DFT results

α-cristobalite SiO2(101) surface with 4.9 single silanol groups per nm², band of the O-H stretch of hydrogen-bonded OH bonded to Si (the higher in wavenumber of 2 such; one mode per cell) at the reacting site after the step Sn-O-H* + HfCl4 → Sn-O-HfCl3* + HCl (earlier: SnCl4 binds at O-H and loses Cl as HCl, then H2O replaces the grafted group's Cl with OH, releasing HCl (three times)), slab model with a cell area of 1.6 nm²; r2SCAN+rVV10 (remark: such values missed their lab check in r2SCAN+rVV10; the product may have lower forms); harmonic frequency ω 3672 cm^-1; harmonic wavenumber after deuteration (H → D) 2674 cm^-1